Calculations on rock-salt InSe [Fm-3m] with PBE+D3(BJ) yield a density of states within about 0.2 eV of the Fermi level of 0.491 states/eV per atom, a mean Fermi velocity of 8.534 10⁵ m/s and an energy relative to the P63/mmc structure of 22.25 meV/atom. Calculations on ZrWMo2N4 [P2/m] with RPBE yield a density of states within about 0.2 eV of the Fermi level of 0.461 states/eV per atom. Calculations on HfSi4Ti [Amm2] (+1.5% [100] uniaxial strain, lateral dimensions fixed) with revPBE yield a density of states within about 0.2 eV of the Fermi level of 0.249 states/eV per atom, an energy relative to the unstrained cell of 2.846 meV/atom and a uniaxial stress, positive in tension of 3.981 GPa. Calculations on Se4TaTi [P-6m2] with LAK yield a density of states within about 0.2 eV of the Fermi level of 0.431 states/eV per atom. With LDA, we obtain for Ag2AlPd [P3m1] (at a pressure of 2.5 GPa) a density of states within about 0.2 eV of the Fermi level of 0.324 states/eV per atom. With rev-vdW-DF2, we obtain for Hf2NP [R-3m] (on the lattice of Ti2NP) a density of states within about 0.2 eV of the Fermi level of 0.208 states/eV per atom and a mean Fermi velocity of 5.018 10⁵ m/s. Calculations on CdTi [P4/nmm] with PBE yield a density of states within about 0.2 eV of the Fermi level of 0.602 states/eV per atom and a mean Fermi velocity of 3.651 10⁵ m/s. Calculations on As2LaRh2 [P4/nmm] ((001) biaxial strain, ε∥ = +1.5%, ε⊥ = 0) with PW91 yield a density of states within about 0.2 eV of the Fermi level of 0.752 states/eV per atom. With PBEsol, we obtain for AgCuN [P63/mmc] (started as P63/mmc) a density of states within about 0.2 eV of the Fermi level of 0.614 states/eV per atom. With r2SCAN+D3(BJ), we obtain for Al3AsInN3 [P3m1] (remark: doubtful: the k-mesh, or the interpolation on it, may be too coarse) a density of states within about 0.2 eV of the Fermi level of 0.125 states/eV per atom. Calculations on InNaSe [P4/mmm] with PBE (remark: doubtful) yield a density of states within about 0.2 eV of the Fermi level of 0.338 states/eV per atom. Calculations on HfHg6Mg [P-6m2] (-0.75% uniaxial strain parallel to [0001]) with r2SCAN yield a density of states within about 0.2 eV of the Fermi level of 0.450 states/eV per atom, an energy relative to the unstrained cell of 0.186 meV/atom and a uniaxial stress, positive in tension of -0.434 GPa. Calculations on As2GeS2Te2 [R-3m] with rev-vdW-DF2 (remark: doubtful) yield a density of states within about 0.2 eV of the Fermi level of 0.080 states/eV per atom. With PW91, we obtain for fcc copper a density of states within about 0.2 eV of the Fermi level of 0.292 states/eV per atom and a mean Fermi velocity of 11.30 10⁵ m/s. With PBE, we obtain for Ge2NiPt3Si2 [Pm] (+1.2% uniaxial strain parallel to [010]) a density of states within about 0.2 eV of the Fermi level of 0.293 states/eV per atom and a uniaxial stress, positive in tension of 1.554 GPa. Calculations on CoCuNi [P3m1] (-2.4% uniaxial strain parallel to [11-20]) with PBE yield a density of states within about 0.2 eV of the Fermi level of 1.111 states/eV per atom, a mean Fermi velocity of 2.927 10⁵ m/s, a spin polarisation near the Fermi level of -68.94 %, a largest spin moment on one atom of 1.652 μB, an energy relative to the unstrained cell of 4.983 meV/atom and a uniaxial stress, positive in tension of -6.007 GPa.